vapor-phase ligand metathesis of HfH3(CH3O) with BH3 giving HfH4 and BH2OCH3
functional: ωB97X-D3(BJ)
r(Hf–H) for the bond formed in the first product: 1.85 Å
Mayer bond order (MBO) of the newly formed Hf–H bond in the first product: 0.96
q_Hf (Hirshfeld, product 1): 0.76 e
length of the new boron–oxygen bond in the second reaction product: 1.34 Å
B–O Mayer bond order in the second product (new bond): 1.38
Hirshfeld charge of the boron atom in the second product: 0.19 e

vapor-phase ligand metathesis of HfH(CH3O)3 with BH3 giving HfH2(CH3O)2 and BH2OCH3
functional: ωB97X-D3(BJ)
r(Hf–H) for the bond formed in the first product: 1.87 Å
Mayer bond order (MBO) of the newly formed Hf–H bond in the first product: 0.95
q_Hf (Hirshfeld, product 1): 0.74 e
length of the new boron–oxygen bond in the second reaction product: 1.34 Å
B–O Mayer bond order in the second product (new bond): 1.38
Hirshfeld charge of the boron atom in the second product: 0.19 e